Simulation summary

MACE-MPA-0 (machine-learned potential) run on tetragonal Ti-Cu-Zn compound Ti4CuZn (space group P4/mmm) finished: Voigt–Reuss–Hill shear modulus = 46.93 GPa, Young's modulus E in the Hill approximation = 125.0 GPa, second-order elastic constant C11 = 191.0 GPa, second-order elastic constant C12 = 71.08 GPa, second-order elastic constant C13 = 112.4 GPa, second-order elastic constant C33 = 142.8 GPa
r²SCAN run on cubic Sc-Zr-Pt-Pd compound ScZrPtPd(110) slab (space group F-43m), 7.0 Å film finished: work function Φ = 3.63 eV
r²SCAN+SOC run on orthorhombic Ta-Nb-Mo compound Ta4NbMo3 (space group Pmmm), neutral Nb-on-Ta antisite (next to 6 Mo, 2 Nb and 6 Ta), 32-atom cell, from the pure elements (remark: doubtful: it includes the strain energy of another functional's geometry) finished: ΔEf = 0.09 eV
WC run on Sc3Ru3Ge2Si (space group P-62m), (10-10) surface, 17.9 Å film finished: density of states within about 0.2 eV of the Fermi energy = 0.436 states/eV per atom
HSE run on tetragonal YbBi2O4I (space group P4/mmm), N-on-O substitution, 1 in 16 finished: density of states within about 0.4 eV of the Fermi energy = 0.376 states/eV per atom
optPBE-vdW run on M-yttrium tantalate, Ru-on-Ta substitution, 1 in 4 finished: computed gap between the highest occupied and lowest unoccupied levels = 0.306 eV
GGA-PBEsol run on calcite-type FeBO3 (space group R-3c), Sn substituting for Fe, 1 in 8 (remark: doubtful: the moment doesn't fit the electron count, so bands are partly filled on this k-mesh) finished: computed largest gap near EF = 0.697 eV, computed gap between the highest occupied and lowest unoccupied levels = 0.000 eV
GGA-PBEsol run on orthorhombic Ca-Au-In compound CaAuIn(100) slab (space group Pnma), 10.9 Å film finished: density of states within about 0.2 eV of the Fermi energy = 0.517 states/eV per atom
GGA-PBEsol run on monoclinic Ba3Hf3As5P (space group Cm) finished: ΔHf = -1.09 eV per atom
HSE06+D3 run on orthorhombic ordered MoS0.5Se1.5 (space group Pmc21), sheet, 1 layer finished: computed energy band gap = 2.10 eV
HISS run on B11 TiAg (space group P4/nmm), Au-on-Ti substitution, 1 in 16 finished: density of states within about 0.4 eV of the Fermi energy = 0.361 states/eV per atom
SOGGA run on triclinic Sn3Si5C6Ge2 (space group P1), Sb-on-Si substitution (site 5 of 5), 1 in 10 (remark: doubtful: it includes the strain energy of another functional's geometry) finished: ΔE_sub = 1.28 eV
r²SCAN run on rhombohedral lanthanum gallate, W-on-La substitution, 1 in 6 (remark: doubtful) finished: highest spin magnetic moment among all atomic sites = 1.721 Bohr magnetons
GGA-PBEsol run on tetragonal yttrium disilicide, Pb-on-Y substitution, 1 in 10 finished: cell length a = 3.948 Å, unit-cell edge length c = 14.60 Å, average distance from the impurity site to the 12 nearest atoms = 3.110 Å, relative change in mean atomic volume = 1.327 %
r²SCAN run on orthorhombic hafnium zirconium titanium arsenide HfZr3Ti4As4 (space group Amm2) finished: theoretical density = 7.426 g/cm3, nearest-neighbor distance averaged over all atoms = 2.707 Å, cell length a = 5.334 Å, unit-cell edge length b = 5.334 Å, unit-cell edge length c = 14.83 Å, avg. distance from Zr to its 5 NNs = 2.781 Å
r²SCAN run on hexagonal SrIr6SiAs3 (space group P-6m2), neutral Ir vacancy (10-fold site), 33-atom cell, from the pure elements finished: ΔEf = 0.52 eV
MS0 run on TiAu2Al (space group P4/mmm), (110) surface, 4.3 Å film finished: total magnetic moment per atom = 0.34 μB/atom
rVV10 run on triclinic W2Sn2TeS7 (space group P1) finished: mean nearest-neighbor distance dNN(S) = 2.422 Å
rVV10 run on cubic Rh-Ni compound RhNi3(111) slab (space group Pm-3m), 8.2 Å film finished: work function Φ = 5.31 eV
r²SCAN+rVV10 run on monoclinic magnesium cadmium zinc oxide Mg6CdZnO8 (space group C2/m), N-on-O substitution (site 3 of 4), 12.5% N finished: total magnetization of the cell = 1 Bohr magnetons, highest spin magnetic moment among all atomic sites = 0.694 Bohr magnetons
r²SCAN run on tetragonal Sc-Fe-Ga compound Sc4FeGa3 (space group P4/mmm) finished: volume per atom = 17.7 Å³/atom
GGA-PBEsol run on tetragonal V-Ir-Zn compound VIr2Zn(110) slab (space group P4/mmm), 3.9 Å film finished: work function Φ = 4.92 eV
MACE-MPA-0 (machine-learned potential) run on Ca2ZrSnPN3 (space group Pm) finished: ΔHf = -0.80 eV per atom
HSE run on Zr2CoPd3Ge3 (space group Amm2) finished: ΔHf = -0.64 eV per atom